Computed values

When an ultrathin sheet of ScBiSb2Se6 [Cm] (1L) is calculated with HSE06+D3 (remark: doubtful), the electron affinity is 4.33 eV. We ran SCAN+rVV10 on a (110) slab of TiMo3 [Fm-3m] (slab thickness = 8.8 Å) and found that its work function is 4.60 eV. When the point defect P_S (site 1 of 3) in WSn3S5Se3 [Cm] (1 of 10 replaced) is calculated with HSE03, the density of states within about 0.4 eV of the Fermi level is 0.268 states/eV per atom. We ran vdW-DF2 on Li2IrSi3 [P6_3/mmc] and found that its density of states within about 0.4 eV of the Fermi level is 0.295 states/eV per atom.